r²SCAN ΔSCF predicts that a Zn atom (with a share of the trapped electrons; neighbours O at 1.93, 2.00 and 2.08 Å; nearest metal In at 2.52 Å; 1.8 Å from the defect) at an O vacancy holding one H (charge -1; as H on metal; the missing O was bonded to 1 In, 1 Ga and 1 Zn; nearest metals Zn at 1.8 Å, In at 1.8 Å, In at 2.8 Å, In at 2.9 Å and Ga at 3.1 Å) in amorphous phase of In-Ga-Zn-O with 4:2:3 cation stoichiometry (remark: not checked against measurements; a learned potential made the glass; metals trap two of the electrons, and in HSE06 such forms are almost never as stable as charge +1; without the cell's charged background, about 0.2 eV higher per unit of positive charge) has an E$_B$(Zn 2p) − ⟨E$_B$(Zn 2p, defect-free film)⟩ of -0.13 eV. r2SCAN meta-GGA predicts that a Zn atom (neighbours O at 1.85, 1.97 and 1.97 Å; nearest metal Ga at 2.71 Å; 2.04 Å from the defect) at an O vacancy (charge +1; the missing O was bonded to 1 Ga and 2 Zn; nearest metals Ga at 1.7 Å, Zn at 2.0 Å, Zn at 2.1 Å, Zn at 2.9 Å and Zn at 3.8 Å) in amorphous Ga-Zn mixed oxide with a molar Ga-to-Zn ratio of 1:1 (remark: not checked against measurements; a learned potential made the glass; the isotropic part lacks core polarization; this form is never the stable one in HSE06) has an isotropic HFCC of ⁶⁷Zn of 28.2 MHz, a smallest-magnitude principal value of the ⁶⁷Zn hyperfine tensor of 22.9 MHz, a ⁶⁷Zn hyperfine tensor eigenvalue of second-largest magnitude of 25.8 MHz and a zinc-67 principal hyperfine parameter A of largest magnitude of 35.9 MHz. CCSD(T)//ωB97X-D3(BJ) predicts that the appearance of H⁺ from gaseous ReO$_3$H under electron impact (co-products: ReO$_3$ + 2 e⁻) (remark: not checked against measurements; some of this molecule's thresholds have a large triples correction) has a reaction threshold energy from thermochemistry at 0 K of 17.07 eV. a mean-field microkinetic model on r²SCAN+rVV10//rev-vdW-DF2 (worse than guessing on published processes) gives thermal (plasma-free) ALD of Ru on Ru(10$\bar{1}$1), Ru(tmm)(CO)$_3$ + H$_2$ chemistry (doses: 10 Pa for 2 s then 100 Pa for 10 s, with 5 s purges, tmm: trimethylenemethane) (remark: this model missed its lab check; the model has no sink for the precursor's carbon, so any that stays limits growth; no growth of Ru; that may be false, as this functional puts deposition too far uphill) a net growth per cycle of ruthenium at a deposition temperature of 200 °C of 0.0063 atoms/nm². ωB97M-V//ωB97X-D3(BJ) predicts that gaseous TaCl3(OEt) (name: trichloro(ethoxo)tantalum) (remark: spin-contaminated) has a Ta 5d character of the excess-electron orbital in the relaxed anion of 71 %, a Ta 6s character of the excess-electron orbital in the relaxed anion of 26 % and an RMS radius of the excess-electron orbital in the relaxed anion of 1.6 angstrom. r²SCAN+rVV10//rev-vdW-DF2 predicts that CH$_2$CCHCCH* on Al/Co-terminated CoAl(110) (remark: the same calculation in rev-vdW-DF2 missed its lab check on binding energies; the slab's lower magnetic state isn't used) has a ΔG of adsorption at 200 °C and a pressure of 10 Pa, harmonic adsorbate model of -3.52 eV, a ΔG of adsorption at 300 °C and a pressure of 10 Pa, harmonic adsorbate model of -3.20 eV and a ΔG of adsorption at 400 °C and a pressure of 10 Pa, harmonic adsorbate model of -2.89 eV. DFT (PBEsol) gives Ge$_{i}$ diffusion in C (carbon) (Fd$\bar{3}$m, cubic) (path: the lowest for long-range travel, charge +2) a diffusion energy barrier of 4.87 eV. HSE06 hybrid DFT predicts that an interstitial ruthenium atom in Si (silicon) (most stable geometry for each charge state) (remark: the spin is unsure) has a minimum eigenvalue of the elastic dipole tensor P(q = +1), electron chemical potential at the VBM (positive for a defect that expands the host) of 0.4 eV, a P$_2$ (principal elastic dipole components ordered P$_1$ ≤ P$_2$ ≤ P$_3$, positive = expansive), q = +1, E$_F$ = E$_{VBM}$ of 0.4 eV and a highest principal component of the elastic dipole tensor, P$_{max}$ (charge state +1, Fermi level at the valence band maximum, positive for expansion of the host) of 3.9 eV. HSE06 on r²SCAN geometries gives a Zn atom (bonded to 3 O and 1 H; to 4 O without the defect; 1.73 Å from the defect) at interstitial H (charge -1; as H on metal; nearest metals Zn at 1.6 Å, Zn at 1.7 Å, Zn at 2.6 Å, Zn at 2.6 Å and Zn at 2.8 Å) in amorphous In-Zn mixed oxide with a molar In-to-Zn ratio of 1:3 (remark: such values missed their lab check; a learned potential made the glass; usually not the lowest form at this charge; includes a lasting rearrangement of the glass) a C_Q(⁶⁷Zn) of 20.1 MHz. RPBE//rev-vdW-DF2 predicts that the (10$\bar{1}$0) surface plane of VSi$_2$ (vanadium disilicide) (P6$_2$22, hexagonal) (outer planes as cut: Si/Si2/V/Si2 at depths of 0.0/0.6/1.3/1.9 Å) (remark: not checked against measurements) has a surface energy per unit area (at mid-range chemical potentials) of 2.06 J/m². r2SCAN meta-GGA gives Ga$_3$Pd$_7$ (C2/m, monoclinic) (relaxed using the r2SCAN functional, b the shortest axis and a the longest) a product of bulk resistivity and electron mean free path ρ$_{0λ}$ (constant λ, conductivity averaged over directions) of 19.1 ×10⁻¹⁶ Ω m². PBE0-D3(BJ) on r²SCAN+rVV10 geometries predicts that the reaction Si-CH3 + H2O → Si-OH + CH4 of one molecule with one Si-CH3 bond in porous organosilica glass (SiCOH) with Me/Si = 2/3 (simulation cell: Si$_{27}$C$_{18}$O$_{45}$H$_{54}$) (bond with the minimum transition-state energy among those sampled) (remark: barely checked against measurements; the glass is a bond-switching model; probably about 0.2 eV too low, to judge by coupled cluster on molecules) has an activation energy relative to the molecule's lowest-energy state next to the bond of 2.00 eV. r²SCAN+rVV10//rev-vdW-DF2 predicts that the reaction Ti(CH3)2* → Ti(CH2)(CH3)* + H* on Si-terminated C49-TiSi2(021) (axes a < c < b) (remark: this method puts whole depositions too far uphill; a bond is so stretched that an adsorbate may be little more than its pieces) has an energy of reaction with all species adsorbed separately of -0.32 eV. transition-state theory on RPBE with r²SCAN+rVV10's prefactor predicts that a single molybdenum adatom at a close-packed step of W(110) (remark: the same calculation in r2SCAN+rVV10 missed its lab check on barriers) has an on-terrace surface-diffusion hopping rate per path at 25 °C of 0.037 s⁻¹, an on-terrace surface-diffusion hopping rate per path at 100 °C of 21 s⁻¹, an on-terrace surface-diffusion hopping rate per path at 250 °C of 29000 s⁻¹ and an on-terrace surface-diffusion hopping rate per path at 400 °C of 1.6e+06 s⁻¹. one-shot HSE06 on r²SCAN+rVV10 orbitals and geometries gives a free-standing (101) film of 6 cation layers cut from rutile (P42/mnm) TiO2 (2×1 cell, with 5 HF taken up on each face per 50 Å² cell) (remark: this method missed its lab check; some molecules are loosely bound and turn easily; sensitive to the arrangement of H; the k-mesh can miss a band edge) a depth of the bulk valence band maximum below the average of the two surface vacuum levels of 8.29 eV. r²SCAN + Boltzmann transport predicts that fcc Ir(111) capped with an ordered single layer of O at one atom per primitive surface unit cell (1×1 surface unit cell) (remark: this method missed its lab check; the layer's order was imposed; the layer has no moiré or disorder to scatter from) has a degree of diffuse electron scattering, 1 - p (0 when purely specular) of 0.495 and a (ρ − ρ$_{bulk}$)·d per surface of a thick film of 2.90 μΩ cm nm. RPBE on r²SCAN+rVV10 geometries predicts that Au on free-standing 1L h-BN with a V_B under +6% biaxial strain (tensile) (remark: not checked against measurements; assumes that the spin changes freely; leaving the opening costs more) has an out-of-plane migration barrier through the layer from the landing site of 0.44 eV. PBEsol on r²SCAN+rVV10 geometries gives a free-standing (110) film of 4 cation layers cut from non-polar orthorhombic (Pbcn) HfO2 (indexed on a 4.9 × 5.7 × 5.2 Å cell, with 2 H2O taken up on each face per 39 Å² cell) (remark: not checked against measurements) a relative energy (references: bulk monoclinic P21/c and free H$_2$O, 0 K) of 112.2 meV per cation and a ΔE$_{bulk}$ of the parent phase relative to the m-phase (P21/c) of 133.1 meV per cation. r²SCAN+rVV10//rev-vdW-DF2 predicts that the (110) surface plane of RhSi (rhodium silicide) (Pnma, orthorhombic) (outer planes as cut: Si/Si/Rh/Rh at depths of 0.0/0.4/0.8/0.9 Å, axes: 5.6 × 3.1 × 6.4 Å) (remark: not checked against measurements) has a work function φ of 4.72 eV. scalar-relativistic r²SCAN predicts that a neutral H atom interacting with a neutral N atom in vacuum (different orbitals for different spins, lowest state found) has a number of spin-up minus spin-down electrons with the atoms 0.05 Å apart of 2, a number of spin-up minus spin-down electrons with the atoms 0.07 Å apart of 2, a number of spin-up minus spin-down electrons with the atoms 0.1 Å apart of 2, a number of spin-up minus spin-down electrons with the atoms 0.125 Å apart of 2, a number of spin-up minus spin-down electrons with the atoms 0.15 Å apart of 2 and a number of spin-up minus spin-down electrons with the atoms 0.2 Å apart of 2. CCSD(T)//PBE0-D3(BJ) gives the gas-phase reaction Zr(CF3)Cl3 → ZrCl3 + CF3 (remark: not checked against measurements) a BDE at 298 K of 267.7 kJ mol⁻¹. r2SCAN meta-GGA predicts that a free-standing [0001] NW (diameter 0.62 nm) of TaN (tantalum nitride) (P$\bar{6}$m2, hexagonal) (8 atoms per unit cell, composition Ta$_4$N$_4$) has a fraction of bulk bonds broken in the ideal cut (bond cutoff 2.67 Å) of 33 % and an undercoordinated atom fraction (as cut, before relaxation) of 75 %. r²SCAN+rVV10 predicts that a shorted metal-ferroelectric-metal structure of Pca2_1 ZrO$_2$(001) with N-terminated WN(0001) as top and bottom electrodes (single-domain ferroelectric 8 cation planes thick, misfit taken up by straining NiAs-type WN, abrupt interfaces, taking P = 0 for cubic fluorite, P directed from plane 1 toward the opposite interface) (remark: not checked against measurements; the electrode is strained by up to 6.8%; an electrode reconstructed) has an out-of-plane polar off-centering of cations relative to anions in cation plane 2 of 0.40 angstrom, an out-of-plane polar off-centering of cations relative to anions in cation plane 3 of 0.40 angstrom, an out-of-plane polar off-centering of cations relative to anions in cation plane 4 of 0.40 angstrom, an out-of-plane polar off-centering of cations relative to anions in cation plane 5 of 0.40 angstrom, an out-of-plane polar off-centering of cations relative to anions in cation plane 6 of 0.42 angstrom and an out-of-plane polar off-centering of cations relative to anions in cation plane 7 of 0.42 angstrom. optB88-vdW//r²SCAN+rVV10 gives tetrakis(dimethylamido)hafnium adsorbed on a full inhibitor layer of acetylacetone (enol) (bound by Hacac → C5H7O2* + ½ H2; 2.4 per nm²) on bare platinum(111) (in-plane cell area 1.67 nm²) (remark: not checked against measurements) a molecular adsorption energy, E(surface + molecule) − E(surface) − E(molecule) of -1.03 eV.